formula  symmetry  method  result
V2W8Mo2O35  P-1  r²SCAN+rVV10  volume 13.6 Å³/atom
AgSb2O6  Imma  r²SCAN  formation energy -1.08 eV/atom
Zn2Pd2W3MoS16  Cmm2  r²SCAN+rVV10  shear modulus 7 GPa; Young's modulus 19 GPa
TiZn16Sn8Si7P32  P-4  r²SCANh  calculated band gap 1.69 eV